Simulation summary

Ti2IrB2 (space group P4/mbm) by SevenNet-0 (machine-learned potential) (remark: doubtful: it relaxed to a cell whose proportions differ from the given one's by over 8%) => bulk modulus B$_{0}$ 259 GPa
NbV$_{4}$ (space group R-3m) by DFT (r2SCAN) => average volume per atom 14.2 Å^3/atom
RuNbGe (space group P-6m2) by hybrid DFT (HSE06) => bulk modulus B$_{0}$ 235 GPa
Au$_{3}$Ta (space group I4/mmm) by SCAN => E$_{form}$ -0.08 eV per atom
Cd$_{5}$S$_{4}$Se (space group Imm2) by RS-DDH => computed min. direct gap 2.035 eV
GaPSSe$_{3}$ (space group P1) by DFT (LDA) => average volume per atom 23.4 Å^3/atom
AlInBP$_{3}$ (space group Cm), on the lattice of InAlBAs3 by MS-B86bl => computed min. direct gap 1.235 eV
Zn$_{4}$MgS$_{5}$ (space group I-4m2) by DFT (PBEsol) => computed band gap 2.25 eV
Al$_{3}$Si$_{2}$N$_{3}$O$_{4}$ (space group I-4m2) by r²SCAN+D3(BJ)-ATM => computed band gap 0.00 eV
SrSb$_{2}$SnO$_{6}$ (space group R3) by evGW@r²SCAN => computed min. direct gap 5.185 eV
ZnAu$_{2}$SiS$_{4}$ (space group Pmn2$_{1}$), -2.4% biaxial strain in the (001) plane by optB88-vdW => computed band gap 1.29 eV
Be$_{5}$STe$_{4}$ (space group R3m) by SevenNet-l3i5 (machine-learned potential) (remark: without LO-TO splitting) => highest Γ-point phonon frequency 525 cm⁻¹
InAl$_{3}$S$_{2}$Se$_{4}$ (space group P1) by DFT (r2SCAN) => hole effective mass (harmonic mean over directions) 0.855 m0, highest zone-center phonon frequency of the computed cell 494.5 cm⁻¹, Al$_{2}$SSe$_{2}$–In$_{2}$SSe$_{2}$ mixing energy (Cc endmembers as reference) 1.644 meV atom⁻¹
Ni$_{5}$CoFe$_{2}$ (space group P2/m) by EAM (force field) => Hill shear modulus 66.84 GPa, Hill Young's modulus E$_{H}$ 176.0 GPa, highest zone-center phonon frequency of the computed cell 311.5 cm⁻¹, Co$_{3}$Ni$_{5}$–Fe$_{3}$Ni$_{5}$ mixing energy (P2/m endmembers as reference) -0.523 meV atom⁻¹, polycrystalline Poisson's ratio ν (Hill average) 0.317, isotropic aggregate V$_{P}$ 5.360 km/s
Ti3NbC3N (space group Amm2) by GFN1-xTB (tight binding) => average volume per atom 9.2 Å^3/atom
InMg$_{3}$Ni$_{2}$Rh$_{2}$ (space group Fmmm) by PBEsol+DMFT => highest long-lived on-site d-electron moment in the paramagnetic (PM) phase 0.039 μ_B, largest equal-time local magnetic moment of any d shell 1.006 μ_B, quasiparticle mass enhancement factor m*/m$_{b}$ 1.198